Simulation summary

1. ZnCo3S8 (space group P63/mmc): r2SCAN atomic volume 16 Å3/atom
2. Cr3PoTe3 (space group #8): r2SCAN atomic volume 26 Å3/atom